Computed values

According to r²SCAN molecular dynamics, a recoiling Ga atom in InGaAs2 (CuAu-ordered zinc blende structure, bonded to 4 As, 144-atom cell at 0 K, kicked about 3° off [111], 5° from pointing at a bonded neighbour, on a line that passes 0.2 Å from the As atom 2.5 Å ahead) has a highest kinetic energy reached by any atom except the primary knock-on atom after a recoil of 15.7 eV of 12.2 eV and a highest kinetic energy reached by any atom except the primary knock-on atom after a recoil of 17.2 eV of 13.5 eV. According to harmonic transition-state theory on RPBE//rev-vdW-DF2, CCHCHCHC* dissociation to CCHCHCC* and H* on the Al/Co-terminated CoAl(110) surface at a preadsorbed Al coverage of 13.2 nm⁻² (lateral cell area: 0.91 nm²) (remark: the surface itself rearranges) has a decadic logarithm of the forward rate coefficient in s⁻¹ at 200 °C of -1.8, a decadic logarithm of the forward rate coefficient in s⁻¹ at 300 °C of 0.9, a decadic logarithm of the forward rate coefficient in s⁻¹ at 400 °C of 2.7 and a log10 k_b (s⁻¹ per site, unit coverages) at 300 °C of 3.1. At the r²SCAN ΔSCF on r²SCAN+rVV10 geometries level, a Cl atom (in Cl4Hf; bonded to Hf; accepting an H bond from N; one of 3 alike) of reacted HfCl4 (turned into Cl4FHf (with F from the slab, on F and Ga)) on GaN(10-10), with one F on each top Ga and one H on each top N (coverage 1.01 per nm²) (remark: its lab check passed, but had no case like this; other products may be lower) shows a Cl 2p3/2 core-level binding energy (CLBE, from the surface's pre-adsorption vacuum level, aligned to one measured peak) of 204.26 eV. At the ωB97M-V/SMD//B3LYP-D4 with no outer waters level, the aqueous conversion of [Ga(NO3)3(H2O)3] (octahedral, singlet, ligand bound by 3 O) to [Ga(NO3)3(H2O)2] (octahedral, singlet, ligand bound by 4 O) (balanced by liquid water; ligand, in any protonation state: nitrate) (remark: not checked against measurements) shows a change in standard Gibbs free energy at 25 °C of 5.1 kJ mol⁻¹. According to DD-r²SCAN, Fe on Ti's site in rutile TiO2 (space group P42/mnm) (net spin 4 μB at charge +2 and 3 μB at charge +1) (remark: one charge is never the lowest (negative U); the spin is unsure; depends on the cell's size; such values missed their lab check) has a vertical optical emission energy, conduction band to defect, charge +2 before capture of 2.03 eV. At the hybrid DFT (HSE06) level, H at the Te position in rhombohedral Bi2Te3 (6c site, 3 Bi and 2 Te neighbors at an average distance of 3.36 Å) shows a nearest-neighbour distance d_NN of H (neighbour: Bi), charge +1 of 1.88 Å, an off-center displacement of H (charge state +1) of 1.15 Å, a nearest-neighbour distance d_NN of H (neighbour: Bi), charge -3 of 1.82 Å and an off-center displacement of H (charge state -3) of 1.51 Å. According to hybrid DFT (HSE06), In substituting for Al near the a-Al2O3/a-InGaZn4O7 interface (distance to interface 2 = 5.1 Å, in a-Al2O3, O coordination number 5) (remark: one site in one model; shallow levels aren't counted) has a stable charge state q for any E_F in the a-InGaZn4O7 gap of 0.00 e. At the HSE06 on r²SCAN geometries level, a Ga atom (bonded to 4 O; to 5 O without the defect; 3.51 Å from the defect) at an O vacancy holding two H (charge 0; as two H on metals; the missing O was bonded to 3 Ga; nearest metals Ga at 1.7 Å, Ga at 1.9 Å, Ga at 2.0 Å, Ga at 3.2 Å and Zn at 3.2 Å) in Ga-Zn-O in the amorphous phase (Ga:Zn at. ratio 5:1) (remark: such values missed their lab check; a learned potential made the glass; includes a lasting rearrangement of the glass) shows a ⁷¹Ga quadrupolar coupling constant C_Q of 21.8 MHz. According to RPBE//rev-vdW-DF2, CC(O)CO* dissociation to CC(C)O* + O* at the (100) surface of iridium (remark: not checked against measurements) has a reaction energy relative to isolated adsorbed species, without coadsorbate interactions of 0.61 eV. According to DFT-PBEsol, the cobalt impurity atom on the (111) facet of Cu (space group Fm-3m, #225) (Co adsorbed at a terrace fcc site, one atom every 7.6 Å along the step direction, unreconstructed stepped (332) surface with 11.7 Å wide terraces separated by close-packed, {111}-microfaceted B steps) has a Co magnetic moment of 2.0 μB. At the HSE06 on r²SCAN geometries level, an O atom (bonded to 3 Ga; 3.76 Å from the defect) at an O vacancy (charge +2; the missing O was bonded to 1 Ga and 2 Zn; nearest metals Ga at 2.3 Å, Zn at 2.4 Å, Zn at 2.9 Å, Ga at 2.9 Å and Ga at 3.1 Å) in amorphous Ga-Zn oxide (Ga:Zn = 1:1) (remark: such values missed their lab check; a learned potential made the glass) shows a ¹⁷O QCC (C_Q) of 6.58 MHz. At the rev-vdW-DF2 level, the ScSi(010) slab with one Mg atom substituted at the Si site 5.4 Å below its Sc-terminated surface (c < a < b setting) (remark: this method missed its lab check on pure metals) shows a substitution energy of Mg for Si relative to bulk Mg and bulk Si of 2.42 eV. At the RPBE level, substitutional Cr on the Al site at the Σ3 (111)[1-10] symmetric tilt grain boundary of CsCl-type RhAl (Γ = 1/0.61 atoms/nm²) (remark: not checked against measurements; the fracture surfaces are metastable) shows a ΔW_sep per solute atom (Rice-Wang), solute at the most stable site of either fracture surface, negative for embrittlement of -0.37 eV. According to rev-vdW-DF2, the reaction Ni(CH3C(CH2)CH3)Cl* → NiCl* + CH3C(CH2)CH3* on Al-terminated Ni2Al3(10-11) has a Ni-C separation at the saddle point for the dissociating bond of 3.20 Å, a magnitude of the imaginary frequency at the transition state in the rigid-slab approximation of 34 cm^-1, a net adsorbate charge at the transition state from Bader analysis of -2.27 e and a ΔZPE‡ (forward) of -0.03 eV. According to hybrid DFT (HSE06), a pair made of P at the Si position and Zr at the Si position in quartz (SiO2) (space group P3221, #154) (lowest-energy structure taken separately for each charge) (remark: not checked against measurements) has a formation energy change ΔE_form at the VBM for defect charge +1 and a -1.5% hydrostatic change in cell volume of 42 meV, a formation energy change ΔE_form at the VBM for defect charge +1 and a +1.5% hydrostatic change in cell volume of -35 meV, a formation enthalpy change of the defect in charge state +1 with -2% equibiaxial strain in the (001) plane, Fermi energy at the valence-band edge of 96 meV, a formation enthalpy change of the defect in charge state +1 with +2% equibiaxial strain in the (001) plane, Fermi energy at the valence-band edge of -66 meV, a formation energy at -1% strain under [100] uniaxial stress relative to the unstrained crystal, charge state +1, energetically most favourable orientation, Fermi level at the valence band maximum of -44 meV and a formation energy at +1% strain under [100] uniaxial stress relative to the unstrained crystal, charge state +1, energetically most favourable orientation, Fermi level at the valence band maximum of -47 meV. At the hybrid DFT (HSE06) level, O-vacancy defect near the interface between Al2SiO5 and GaN(0001) (4.0 Å into a-Al2SiO5 from interface 1, Ga-face GaN(0001)/a-Al2SiO5, site bonded to 2 Al and 1 Si) (remark: one site in one model) shows a M_tot (spin) for charge state 0 of 0.00 μB and a min. Si-Al distance across vacancy (charge state 0) of 2.55 Å. According to r²SCAN on HSE06 geometries, Be at the Zr position in monoclinic ZrO2 (space group P21/c, #14) (charge -1, spin 1/2, about C1 symmetry, nucleus: O with 3 Zr at 2.10 to 2.20 Å and 1 O at 2.19 Å, 2.19 Å from the atom with the most spin) (remark: this charge is never the stable one) has a ¹⁷O nuclear quadrupole coupling e²Qq/h of -5.52 MHz and an integrated spin magnetization in the atom's Voronoi volume of 0.327 electrons. According to LAK on r²SCAN geometries, a Ga atom (bonded to 4 O; 3.41 Å from the defect) at an O vacancy holding two H (charge 0; as two H on metals; the missing O was bonded to 1 Ga and 3 Zn; nearest metals Ga at 1.8 Å, Zn at 2.1 Å, Zn at 2.2 Å, Zn at 3.1 Å and Zn at 3.2 Å) in amorphous Ga-Zn oxide (Ga:Zn = 1:2) (remark: such values missed their lab check; a learned potential made the glass; includes a lasting rearrangement of the glass) has a ⁷¹Ga quadrupolar coupling constant C_Q of 16.2 MHz. According to optB88-vdW//rev-vdW-DF2, H2 adsorbed on Ru(10-15) precovered with 2.4 Me-amd per nm² (1.69 nm² cell, Me-amd: N,N'-dimethylacetamidinate) (remark: the same calculation in rev-vdW-DF2 missed its lab check on clean surfaces; an adsorbed state may be short-lived; it may split as it lands; the clean surface's cell may differ in width) has a change in adsorption energy relative to the clean surface (positive = weaker binding) of 0.19 eV. At the hybrid DFT (HSE06) level, a pair made of Si at the Ga position and an As-site vacancy in zinc-blende GaAs (charge +1, spin 1/2, about Cs symmetry, nucleus: Ga with 4 As at 2.44 to 2.49 Å, 4.04 Å from the atom with the most spin, mean of 2 alike) (remark: this charge is never the stable one; the isotropic part lacks core polarization) shows a ⁶⁹Ga isotropic hyperfine coupling of 72.8 MHz and an anisotropic part (A∥ − a_iso)/2 of the ⁶⁹Ga hyperfine interaction of 8.37 MHz. At the PBE0-D3(BJ)/SMD//B3LYP-D4 level, NH3-promoted hydrolytic cleavage of the Si–N bond of Si(OSiH3)3-NHSiH3 (a cluster representing silicon oxynitride) in water (associative pathway, 3 additional explicit waters, etchant concentration 1 mol/L) (remark: this method missed its lab check) shows a ΔG_TS4 relative to the sum of the isolated reactants (Si-N scission, T = 25 °C) of 34.7 kJ mol⁻¹ and a relative Gibbs energy of the post-reaction complex (25 °C, separated reactants as zero) of -8.4 kJ mol⁻¹. According to r²SCAN-D4//ωB97X-D3(BJ), an intermediate of the gas-phase ligand exchange Nb(CH3O)5 + SiH3N(CH3)2 → Nb(N(CH3)2)(CH3O)4 + SiH3OCH3 (in the singlet state, with the new bonds and those yet to be cleaved) (remark: not checked against measurements) has a ΔH_298 with respect to the isolated reactants of -56.4 kJ mol⁻¹. At the PBEsol ΔSCF on r²SCAN+rVV10 geometries level, a surface N atom (bonded to 5 Ti, and to Mo of the adsorbate; level with the adsorbate-free surface's top heavy atom) beside intact adsorbed MoOCl4 on bare TiN(100) (coverage 0.86 per nm²) (remark: its lab check passed, but had no case like this; partly dissociated, with a bond stretched by over 18%; may be in another magnetic state) shows a BE(N 1s) relative to the Fermi edge with single-line experimental calibration of 397.48 eV and an E_B(N 1s) − E_B(substrate N 1s) of 0.04 eV. At the ωB97X-D3(BJ) level, the B(CH3)3 + CH3SH → B(CH3)2(SCH3) + CH4 TS (protolysis, gas phase) (along the singlet reaction coordinate) shows an incipient H–C bond distance of 1.43 Å and a Mayer bond order of the incipient H···C bond of 0.32.